When a surface Hf atom (bonded to 6 O; 0.9 Å below the adsorbate-free surface's top heavy atom) beside reacted MeOH (split into CH3O (on Hf) and H (on O)) on bare monoclinic-phase HfO2 (001) substrate (adsorption density 0.95 nm⁻²) is calculated with r2SCAN ΔSCF on r2SCAN+rVV10 geometries (remark: its lab check passed, but had no case like this; the surface is metastable, as it has a lower form; other products may be lower; less sure for a transition metal in a compound), the Hf 4f7/2 relative binding energy (substrate line set to zero) is 0.11 eV, the Hf 4f7/2 initial-state shift vs. the substrate line is -0.08 eV and the Hf 4f7/2 final-state shift vs. the substrate line is 0.19 eV.